{"compound": "the gas-phase dissociative electron attachment e⁻ + SiH2FCl → SiHFCl + H⁻", "method": "r²SCAN-D4//ωB97X-D3(BJ)", "remark": "not checked against measurements", "thermochemical onset at 0 K [eV]": 3.10}
{"compound": "gas-phase dissociative electron attachment e⁻ + SnMe3(Me-amd) → SnMe2(Me-amd)⁻ (rearranged) + CH3", "system": "Me-amd: N,N'-dimethylacetamidinato", "method": "r²SCAN-D4//ωB97X-D3(BJ)", "remark": "not checked against measurements", "thermochemical onset at 0 K [eV]": 0.78}
{"compound": "I⁻ production by DEA to gas-phase InF2I with InF2 as the neutral fragment", "method": "ωB97M-V//ωB97X-D3(BJ)", "remark": "not checked against measurements", "thermochemical onset at 0 K [eV]": -0.40}
{"compound": "gas-phase ion-pair formation e⁻ + GaMe2I → GaMe2⁺ + I⁻ + e⁻", "method": "r²SCAN-D4//ωB97X-D3(BJ)", "remark": "not checked against measurements", "thermochemical onset at 0 K [eV]": 6.42}
{"compound": "reaction Co(CO)2(g) + e⁻ → Co(CO)(g) + CO⁺(g) + 2e⁻", "method": "PBE0-D3(BJ)//ωB97X-D3(BJ)", "remark": "not checked against measurements; the double hybrid and the other functionals disagree", "thermochemical onset at 0 K [eV]": 15.80}
{"compound": "gas-phase reaction e + SeOF4 → SeF4 + O⁺ + 2e", "method": "r²SCAN-D4//ωB97X-D3(BJ)", "remark": "not checked against measurements", "thermochemical onset at 0 K [eV]": 15.67}
{"compound": "gas-phase dissociative electron attachment e⁻ + SiH2(OEt) → SiH(OEt) + H⁻", "method": "CCSD(T)//ωB97X-D3(BJ)", "remark": "not checked against measurements", "thermochemical onset at 0 K [eV]": 1.56}
{"compound": "gas-phase reaction e + RuS → S⁺ + Ru + 2e", "method": "ωB97M-V//ωB97X-D3(BJ)", "remark": "not checked against measurements; an atom's spin-orbit lowering may be too small", "thermochemical onset at 0 K [eV]": 14.31}
{"compound": "the gas-phase dissociative ionization e⁻ + CHFClBr → CHFBr + Cl⁺ + 2 e⁻", "method": "ωB97M-V//ωB97X-D3(BJ)", "thermochemical onset at 0 K [eV]": 16.46}
{"compound": "gas-phase reaction e + C2H5Cl → CH3CHCl + H⁺ + 2e", "system": "parent molecule: chloroethane", "method": "ωB97M-V//ωB97X-D3(BJ)", "thermochemical onset at 0 K [eV]": 17.55}
{"compound": "gas-phase dissociative ionization e⁻ + SnH2(NMe2)2 → SnH(NMe2)2⁺ + H + 2 e⁻", "method": "PBE0-D3(BJ)//ωB97X-D3(BJ)", "remark": "not checked against measurements", "thermochemical onset at 0 K [eV]": 9.14}
{"compound": "gas-phase dissociative ionization e⁻ + phenol → Ph + OH⁺ + 2 e⁻", "method": "ωB97M-V//ωB97X-D3(BJ)", "thermochemical onset at 0 K [eV]": 17.76}
{"compound": "the gas-phase ion-pair formation e⁻ + YEtCl2 → YCl2⁻ + C2H5⁺ + e⁻", "method": "ωB97M-V//ωB97X-D3(BJ)", "remark": "not checked against measurements", "thermochemical onset at 0 K [eV]": 9.26}
{"compound": "the gas-phase dissociative electron attachment e⁻ + MoSF2 → MoF2 + S⁻", "method": "CCSD(T)//ωB97X-D3(BJ)", "remark": "not checked against measurements; some of this molecule's thresholds have a large triples correction", "thermochemical onset at 0 K [eV]": 2.67}
{"compound": "the gas-phase dissociative electron attachment e⁻ + Mo(NtBu)2Cl → Mo(NtBu)Cl + NtBu⁻", "method": "PBE0-D3(BJ)//ωB97X-D3(BJ)", "remark": "not checked against measurements", "thermochemical onset at 0 K [eV]": 4.08}
{"compound": "non-resonant production of the Re⁺/O⁻ ion pair by electron impact on gaseous ReO", "method": "ωB97M-V//ωB97X-D3(BJ)", "remark": "not checked against measurements; a ground state's spin is unsure; lacks the spin-orbit correction", "thermochemical onset at 0 K [eV]": 11.24}